Computed values

We ran r2SCAN on Hf₂Nb₃Ge₄ (P2₁/c, No. 14) and found that its occupation n_4p per Ge atom is 2.9 and its occupied Ge 4p band center relative to the Fermi level is -3.97 eV.